Calculated properties

Calculations on an Al atom (in AlCl; bonded to Cl, and to 3 O of the surface) of the adsorbed product of the step O-H* + O-AlMeCl* → (O)2AlCl* + CH4 (earlier: AlMe2Cl monomer binds at O-H and loses Me as CH4) on (0001)-oriented α-Al₂O₃ with its surface hydroxylated to 15.3 bridging OH per nm² (surface concentration Γ = 0.73 nm⁻²) with PBEsol ΔSCF on r2SCAN+rVV10 geometries (remark: its lab check passed, but had no case like this; its calibration, in a metal, may not carry over; the product may have lower forms) yield a core-level Al 2p3/2 binding energy (from the vacuum level of the adsorbate-free surface, calibrated to one measured line) of 77.86 eV.